one Co atom on free-standing pristine graphene, where it lands; r²SCAN+rVV10 (remark: this method missed its lab check); distance of the atom from the monolayer mid-plane 1.80 angstrom
Zn/1H-MoSe2 free-standing monolayer with a four-Se vacancy cluster made of two adjacent empty columns (one Zn atom), at the site where it adsorbs; r²SCAN+rVV10 (remark: this method missed its lab check); distance of the atom from the monolayer mid-plane 1.23 angstrom
one Ru atom on defect-free freestanding single-layer 1H-MoS2, at the site where it adsorbs; r²SCAN+rVV10 (remark: this method missed its lab check); distance of the atom from the monolayer mid-plane 2.70 angstrom
single Cr atom on freestanding pristine monolayer 1T-HfSe2, at the site where it adsorbs; r²SCAN+rVV10 (remark: this method missed its lab check); distance of the atom from the monolayer mid-plane 2.34 angstrom
one Mo atom on free-standing monolayer 1T-HfSe2 with two Se vacancies, one in each face and as close as they can be, at the transition state for passing through; r²SCAN+rVV10; distance of the atom from the monolayer mid-plane 0.90 angstrom; atoms-in-molecules (AIM) charge on Mo -0.33 e; d_min(Mo–Se) 2.59 angstrom; d_min(Mo–Hf) 2.59 angstrom; energy cost of deforming the sheet 1.20 eV
isolated He atom on free-standing pristine single-layer 1H-WSe2, in its well within the opening; r²SCAN+rVV10; guest–midplane distance 0.00 angstrom; partial charge on He (Bader) -0.09 e; minimum interatomic distance d_min between guest helium and the sheet's tungsten 1.77 angstrom; aperture widening (avg. in-plane shift of nearest atoms away from guest) 0.20 angstrom; maximum atomic displacement in the sheet 0.25 angstrom; total spin magnetic moment 0.00 μB
Pd single atom on free-standing 1H-phase MoS2 monolayer with one Re dopant occupying one Mo site, at the site where it adsorbs; r²SCAN+rVV10 (remark: this method missed its lab check); distance of the atom from the monolayer mid-plane 2.80 angstrom
one Hf atom on a free-standing 1H-TaS2 sheet with an isolated Ta vacancy, at the transition state for crossing the sheet; rev-vdW-DF2; distance of the atom from the monolayer mid-plane 2.26 angstrom; atoms-in-molecules (AIM) charge on Hf 1.91 e; Hirshfeld spin moment of Hf 0.00 μB; total magnetic moment 0 μB; d_min(Hf–S) 2.33 angstrom; energy cost of deforming the sheet 1.29 eV
single Mo adatom on freestanding graphene with a divacancy passivated by 4 H atoms, one per edge atom, at the transition state for crossing the sheet; r²SCAN+rVV10; distance of the atom from the monolayer mid-plane 2.47 angstrom; atoms-in-molecules (AIM) charge on Mo 0.63 e; Hirshfeld spin moment of Mo 4.45 μB; total magnetic moment 6 μB; d_min(Mo–H) 1.75 angstrom; d_min(Mo–C) 2.31 angstrom
one Ag atom on free-standing pristine monolayer 1H-WSe2, where it lands; r²SCAN+rVV10 (remark: this method missed its lab check); distance of the atom from the monolayer mid-plane 3.83 angstrom
single Ni atom on freestanding 1H-WS2 monolayer with an S divacancy formed by removing the top and bottom S atoms of one column, at the site where it adsorbs; r²SCAN+rVV10 (remark: this method missed its lab check); distance of the atom from the monolayer mid-plane 1.80 angstrom
single Pb atom on freestanding pristine monolayer 1T-ZrS2, at the transition state for crossing the sheet; r²SCAN+rVV10; distance of the atom from the monolayer mid-plane 1.33 angstrom; atoms-in-molecules (AIM) charge on Pb 0.43 e; Hirshfeld spin moment of Pb 0.00 μB; total magnetic moment 0 μB; d_min(Pb–S) 2.58 angstrom; d_min(Pb–Zr) 2.87 angstrom
one Ca atom on freestanding single-layer h-BN with an isolated B monovacancy, at the transition state for crossing the sheet; r²SCAN+rVV10; distance of the atom from the monolayer mid-plane 0.08 angstrom; atoms-in-molecules (AIM) charge on Ca 1.45 e; Hirshfeld spin moment of Ca 0.07 μB; total magnetic moment 1 μB; d_min(Ca–N) 2.05 angstrom; d_min(Ca–B) 2.55 angstrom
one Al atom on free-standing single-layer h-BN with a tetravacancy (one N and its three neighbours) having 6 H-terminated rim atoms, one H each, at the transition state for crossing the sheet; r²SCAN+rVV10; distance of the atom from the monolayer mid-plane 0.00 angstrom; atoms-in-molecules (AIM) charge on Al 0.33 e; Hirshfeld spin moment of Al 0.61 μB; total magnetic moment 1 μB; d_min(Al–N) 2.20 angstrom; energy cost of deforming the sheet 0.97 eV
one Li atom adsorbed on 6% biaxially tensile-strained free-standing pristine graphene, at the site where it adsorbs; r²SCAN+rVV10 (remark: this method missed its lab check); distance of the atom from the monolayer mid-plane 1.70 angstrom
one Al atom on a free-standing graphene monolayer with a divacancy and 4 substitutional O at its rim, at the transition state for crossing the sheet; r²SCAN+rVV10; distance of the atom from the monolayer mid-plane 1.65 angstrom; atoms-in-molecules (AIM) charge on Al 0.99 e; d_min(Al–O) 1.86 angstrom; energy cost of deforming the sheet 1.79 eV